DFT results

With r2SCAN+rVV10, we obtain for Pa-3 PdAs2(110) on R-3m NaInSe2(10-14) (remark: this method failed a lab check: work of separation) a separation work of 0.586 J m⁻².